cubic indium monophosphide in F-43m, cubic, substitutional Fe on the In site at the In-core 30° Shockley partial, Burgers vector 1/6⟨112⟩, line along ⟨110⟩, glide plane (111), core structure: glide set, with its core atoms paired along the line, one defect per 16.7 Å of line / DFT-r2SCAN (remark: not checked against measurements; includes the potential of a charged line, which depends on the cell) / Fermi level above the bulk VBM at which the defect at the core changes between charge states +1 and 0: 0.95 eV
hexagonal carborundum in P63mc, hexagonal, Ge replacing Si at the C-core Frank partial of vacancy type, 4H polytype, b = 1/4[0001], u = ⟨11-20⟩, stacking-fault plane (0001), lowest-energy core model found, linear defect density 1 per 12.3 Å / DFT-r2SCAN (remark: not checked against measurements) / Fermi level above the bulk VBM at which the defect at the core changes between charge states +1 and 0: 0.87 eV
Si in Fd-3m, interstitial Al at the 90° Shockley partial, Burgers vector 1/6⟨112⟩, line along ⟨110⟩, glide plane (111), core structure: glide set, with the single-period reconstruction, one defect per 15.4 Å of line / DFT-r2SCAN (remark: not checked against measurements) / Fermi level above the bulk VBM at which the defect at the core changes between charge states +1 and 0: 0.31 eV / Fermi level above the bulk VBM at which the defect at the core changes between charge states 0 and -1: 0.50 eV
BAs in F-43m, O on As's site at the As core of the 90° Shockley partial, Burgers vector 1/6⟨112⟩, line along ⟨110⟩, glide plane (111), core structure: glide set, with the double-period reconstruction, one defect per 13.5 Å of line / DFT-r2SCAN (remark: not checked against measurements) / (+1/0) transition level above the bulk valence band maximum for the defect in bulk material: 0.07 eV / (0/-1) transition level above the bulk valence band maximum for the defect in bulk material: 0.67 eV
cubic gallium monoarsenide in F-43m, cubic, Ti substituting for Ga at the Ga-core Lomer edge dislocation, Burgers vector 1/2⟨110⟩, line along ⟨110⟩, glide plane (001), core structure: 5/7 ring, one defect per 16.0 Å of line / DFT-r2SCAN (remark: not checked against measurements; the crystal between the cell's cores is strongly sheared) / (+1/0) transition level above the bulk valence band maximum for the defect in bulk material: 0.37 eV
AlSb in F-43m, Cu on Al's site at the Sb core of the 30° Shockley partial, Burgers vector 1/6⟨112⟩, line along ⟨110⟩, glide plane (111), core structure: glide set, with its core atoms paired along the line, one defect per 17.5 Å of line / DFT-r2SCAN (remark: not checked against measurements; includes the potential of a charged line, which depends on the cell) / Fermi level above the bulk VBM at which the defect at the core changes between charge states 0 and -1: 0.26 eV / Fermi level above the bulk VBM at which the defect at the core changes between charge states -1 and -2: 0.64 eV
GaN in P63mc, Co on Ga's site at the perfect basal screw dislocation, Burgers vector 1/3⟨11-20⟩, line along ⟨11-20⟩, core structure: shuffle set, in the middle of a six-membered ring, one defect per 12.7 Å of line / DFT-r2SCAN (remark: not checked against measurements) / Fermi level above the bulk VBM at which the defect at the core changes between charge states +1 and 0: 0.28 eV / Fermi level above the bulk VBM at which the defect at the core changes between charge states 0 and -1: 1.23 eV / (+1/0) transition level above the bulk valence band maximum for the defect in bulk material: 0.14 eV / (0/-1) transition level above the bulk valence band maximum for the defect in bulk material: 1.26 eV
hexagonal aluminium nitride in P63mc, hexagonal, N interstitial at the c-screw threading dislocation, pure screw, b = [0001] along its own line, minimum-energy core found, single defect in a cell 10.0 Å long along the line / DFT-r2SCAN (remark: not checked against measurements) / Fermi level above the bulk VBM at which the defect at the core changes between charge states +1 and -1: 1.94 eV / (+1/0) transition level above the bulk valence band maximum for the defect in bulk material: 1.67 eV / (0/-1) transition level above the bulk valence band maximum for the defect in bulk material: 2.13 eV / (-1/-3) transition level above the bulk valence band maximum for the defect in bulk material: 4.38 eV
GaSb in F-43m, Fe on Ga's site at the Ga core of the 90° Shockley partial, Burgers vector 1/6⟨112⟩, line along ⟨110⟩, glide plane (111), core structure: glide set, with the double-period reconstruction, one defect per 17.3 Å of line / HSE06 on r2SCAN geometries (remark: not checked against measurements; one charge is missing in this method; includes the potential of a charged line, which depends on the cell; an electronic state is unsure) / Fermi level above the bulk VBM at which the defect at the core changes between charge states +1 and 0: 0.16 eV / Fermi level above the bulk VBM at which the defect at the core changes between charge states 0 and -1: 0.24 eV
cubic carbon in Fd-3m, cubic, tin replacing carbon at the Shockley partial of 90° character, Burgers vector 1/6⟨112⟩, line along ⟨110⟩, glide plane (111), core structure: glide set, with the double-period reconstruction, one defect per 10.1 Å of line / DFT-r2SCAN (remark: not checked against measurements) / Fermi level above the bulk VBM at which the defect at the core changes between charge states +1 and 0: 0.06 eV / Fermi level above the bulk VBM at which the defect at the core changes between charge states 0 and -1: 2.63 eV